Simulation summary

DFT-r2SCAN gives YCu₂P₂(10-12) surface [#164] a γ_surf of 0.9 J/m^2.
DFT-r2SCAN predicts that K₂MnCr₂Se₆(130) surface [#12] has a γ_surf of 0.5 J/m^2.
r2SCAN+rVV10 predicts that SrAg₂GeSe₄(010) surface [#23] has a γ_surf of 0.4 J/m^2.
DFT-r2SCAN gives Sc₄Hf₃O₁₂(10-2) surface [#2] a γ_surf of 1.2 J/m^2.
DFT-r2SCAN gives AgHg₂BS₄(100) surface [#31] a γ_surf of 0.2 J/m^2.
DFT-r2SCAN predicts that Y₃U₂Ru₄(310) surface [#12] has a γ_surf of 1.2 J/m^2.
DFT-r2SCAN predicts that Ce₆ScO₁₂(21-31) surface [#148] has a γ_surf of 0.8 J/m^2.
DFT-r2SCAN gives Nb₄Ru(100) surface [#12] a γ_surf of 2.6 J/m^2.
DFT-r2SCAN predicts that Ca₃BiO₆(12-32) surface [#148] has a γ_surf of 0.7 J/m^2.
DFT-r2SCAN predicts that TbMn₄Al₈(111) surface [#139] has a γ_surf of 1.6 J/m^2.
DFT-r2SCAN gives Na₅Zr₂F₁₃(110) surface [#12] a γ_surf of 0.5 J/m^2.
DFT-r2SCAN predicts that the (110) surface of TlGaTe2 [I4/mcm] has a γ_surf of 0.2 J/m^2.
r2SCAN+U gives Sr₃Ga₂P₄(010) surface [#15] a γ_surf of 0.6 J/m^2.
r2SCAN+rVV10 gives the (10-10) surface of Al2(CN2)3 [R-3c] a γ_surf of 0.8 J/m^2.
r2SCAN+rVV10 predicts that Na₅AsSe₄Br₂(100) surface [#38] has a γ_surf of 0.3 J/m^2.
r2SCAN+rVV10 predicts that Bi₅Se₈(311) surface [#216] has a γ_surf of 0.3 J/m^2.